First-principles data

We ran DD-PBE0 on HSE06 geometries on Ru incorporated on the Hf sublattice (Ru_{Hf}) in monoclinic hafnium dioxide (charge 0, spin 1, about C1 symmetry, nucleus: O with 1 Ru at 1.95 Å and 2 Hf at 2.07 to 2.09 Å, 1.95 Å from the atom with the most spin) and found that its a_iso(¹⁷O) is -2.06 MHz, its axial component of the ¹⁷O hyperfine tensor, (A∥ − A_iso)/2 is -4.74 MHz, its ¹⁷O CQ is -4.84 MHz and its net unpaired spin inside the atomic Voronoi polyhedron is 0.038 electrons.